Calculated properties

unsupported (011) nanosheet comprising 8 cationic layers of orthorhombic Pca21-Hf0.5Zr0.5O2, c-axis polarization, alternating hafnium and zirconium planes, HCl uptake of 3 per 37 Å² per side / r²SCAN+rVV10 (remark: not checked against measurements; it may have no barrier to the lower form; only metastable) / mean cation–Cl bond length for 3-coordinate Cl on the negatively polarized surface: 2.78 Å / average Bader charge of 3-fold cation-coordinated chlorine at the negatively polarized surface: -0.69 e